Calculated properties

Crystal & Case & Method & Magnetic moment within the Mo's atomic spheres (at 134.99 fs) [μB] & Magnetic moment within the Mo's atomic spheres (at 172.39 fs) [μB] & Magnetic moment within the Mo's atomic spheres (at 216.39 fs) [μB] \\
\hline
surface obtained by adding 3.6 H atoms per nm² to bare Mo(110) & recoil ejection of Mo from the surface, kick along the outward normal to the Mo atom, which has 10 Mo-Mo and 1 Mo-H bonds to the surface and lies 1.07 Å below the highest atom, 0.84 nm² cell at 0 K, one trajectory after a recoil of 8.206 eV & r2SCAN molecular dynamics & 4.45 & 4.52 & 4.55 \\